Within MVS, the (010) orthorhombic AuPtCa₂ surface (Amm2) (3.9 Å film) (remark: doubtful) is found to have a DOS within ~0.2 eV of EF of 0.502 states/eV per atom.
A neutral Te-site vacancy (V_Te) (site 2 of 8) in rhombohedral Zn₅Cd₃Te₈ (R3m) (48-atom cell, from the pure elements) was studied in HSE06, where its defect formation enthalpy ΔHf equals 3.0 eV.
Au8Cu (I4/mmm) was studied in EAM (force field), where its incompressibility equals 177 GPa.
Within HSE06, a vanadium-on-Cu substitution (site 2 of 2) in tetragonal Cu₃AsSe₄ (I4̄2m) (6.67% V) (remark: doubtful: the run may have ended in a false, metastable or unconverged electronic or spin state) is found to have a DOS within ~0.4 eV of EF of 0.203 states/eV per atom.
Within HSE06, Li substituting for Si in YSi2 (P6/mmm) (1 in 16) is found to have a substitutional energy of -1.3 eV.
A Sn-on-Ga substitution (Sn_Ga) (site 5 of 7) in rhombohedral Ga₇P₃As₃Sb (R3m) (1 in 21) was studied in LDA, where its calculated electronic gap between occupied and empty levels equals 0.000 eV.
the (112̄0) trigonal Pb₂SrTe₃ surface (P3̄m1) (9.2 Å film) was studied in HSE06, where its ionization potential (IP) equals 5.0 eV.
Neutral antisite Mg on the Rh sublattice (Mg_Rh) in tetragonal PdRh₂MgB (P4/mmm) (30-atom cell) was studied in BEEF-vdW, where its DOS within ~0.4 eV of EF equals 0.612 states/eV per atom.
Within LDA, monoclinic In₂RbCsAs₂O (Cm) (remark: doubtful: it includes the strain energy of another functional's geometry) is found to have an E_f of -0.8 eV per atom.
Within PBEsol, a Mg-on-Ge substitution (Mg_Ge) in tetragonal Zr₃GeO₈ (I4̄2m) (1 in 4) (remark: doubtful: the moment doesn't fit the electron count, so bands are partly filled on this k-mesh) is found to have a net spin magnetic moment per cell of 1.871 Bohr magnetons and a largest single-site spin moment (m_max) of 0.091 Bohr magnetons.
tetragonal Sn₂GeSi (I4̄2d) was studied in HISS, where its calculated direct band gap equals 0.949 eV.
Within MACE-MPA-0 (machine-learned potential), a neutral P-site vacancy (V_P) (site 5 of 6) in orthorhombic AlInP₂ (Pmm2) (24-atom cell, from the pure elements) (remark: doubtful) is found to have a defect formation enthalpy ΔHf of 2.6 eV.